4H-SiC [P63mc], I on C's site, 4H polytype, hexagonal (h) C site, charge +3 by r2SCAN => on-site spring constant k_min of iodine in the most compliant direction 20.4 eV/Å², intermediate principal on-site spring constant k_mid of iodine 20.7 eV/Å², on-site force constant of I along the stiffest direction 20.7 eV/Å²
diamond cubic Si [Fd-3m], I on Si's site, charge +1 by HSE06 (remark: rough, as its electronic state depends on the k-points) => on-site spring constant k_min of iodine in the most compliant direction 3.4 eV/Å², intermediate principal on-site spring constant k_mid of iodine 3.4 eV/Å², on-site force constant of I along the stiffest direction 4.2 eV/Å²